- cubic Nb (110)/monoclinic Pb<sub>2</sub>O<sub>3</sub> (100) interface: r²SCAN+rVV10 with HSE06 band edges (remark: this method failed a lab check: a barrier's change between two metals on one substrate) electron barrier height 0.600 eV, hole barrier height 1.39 eV
- I-42d ZnSnAs2(100) on Cmc21 Cs2Se3(010): r²SCAN+rVV10 work of separation per unit area 0.387 J/m^2, shortest interatomic distance across the interface 2.51 Å, interface dipole 1.69 eV
- rhombohedral Bi<sub>2</sub>GeTe<sub>4</sub> (0001) on rhombohedral YOF (0001): r²SCAN+rVV10 work of separation per unit area 0.232 J/m^2, shortest interatomic distance across the interface 3.19 Å, interface dipole -0.0553 eV
- LaInO3/KTa0.75Nb0.25O3 on PrScO3(001): a dielectric-dependent hybrid with spin–orbit coupling (remark: this method failed a lab check: barrier for electrons) barrier height for electrons going from LaInO<sub>3</sub> to KTa<sub>0.75</sub>Nb<sub>0.25</sub>O<sub>3</sub> -1.59 eV